Compound; Space group; Functional; Energy of mixing from Sr and Ca in the P63/mmc structure [meV/atom]
ordered Sr₀.₇₅Ca₀.₂₅; P6₃/mmc; LDA; 6.157